Fe₅Ni₆Ge [Immm]
functional: HSE06
calculated VBM–CBM gap: 0.00 eV

Ti3SiC [Pnma], (001) surface, 11.8 Å film
functional: PBEsol
calculated VBM–CBM gap: 0.00 eV

Zr3N2 [R-3c], (0001) surface, 7.8 Å film
functional: PBEsol
calculated VBM–CBM gap: 0.00 eV

BaAg₂SnS₂Se₂ [C2]
functional: HSE06
calculated VBM–CBM gap: 1.22 eV

TaNb₃O₈ [Immm]
functional: optPBE-vdW
calculated VBM–CBM gap: 0.00 eV

GeSc2Te4 [I-4m2]
functional: B1WC
calculated VBM–CBM gap: 0.95 eV

delafossite LaCuO₂
functional: GW (G0W0@r2SCAN)
calculated VBM–CBM gap: 3.41 eV

Y₄CuIn [P2₁/m], (001) surface, 8.4-Å-thick slab
functional: HSE06
calculated VBM–CBM gap: 0.00 eV

Al2SbAs [Cmmm]
functional: HSE06
calculated VBM–CBM gap: 1.58 eV

Mn₂Co₃Al [Cmmm]
functional: HSE06
calculated VBM–CBM gap: 0.00 eV

Sr₄IrRuO₈ [Cmmm]
functional: HSE06
remark: doubtful
calculated VBM–CBM gap: 0.36 eV

GaPTe2Se2 [P1]
functional: HSE06
calculated VBM–CBM gap: 1.55 eV

MgB₂, (101̄1)-oriented film, approximately 11 Å thick, with Al on the outermost Mg sites
functional: HSE06
calculated VBM–CBM gap: 0.00 eV

Ta2CSb2 [R-3m], sheet, 2 layers
functional: optB88-vdW
calculated VBM–CBM gap: 0.00 eV

FeCoZn, (110)-oriented film, approximately 10 Å thick, with Ir on the outermost Co sites
functional: PBEsol
calculated VBM–CBM gap: 0.00 eV

Hf2Ni2Ga [P4/mbm], (101) surface, 11.8 Å film
functional: HSE06
calculated VBM–CBM gap: 0.00 eV